Simulation summary

HoCoC (P42/mmc) by r2SCAN -> shear modulus of elasticity 69 GPa, E-modulus 178 GPa
ZnGeO₃ (C2/m, monoclinic) by PBEsol -> shear modulus of elasticity 52 GPa, E-modulus 136 GPa